Simulation summary

rhombohedral Zn<sub>3</sub>Al<sub>4</sub>Ga [R-3m, #166] by r2SCAN+D3(BJ) (remark: doubtful: it includes the strain energy of another functional's geometry) -> enthalpy of mixing ΔH<sub>mix</sub> from the R-3m end members Zn<sub>3</sub>Ga<sub>5</sub> and Zn<sub>3</sub>Al<sub>5</sub> -0.173 meV atom⁻¹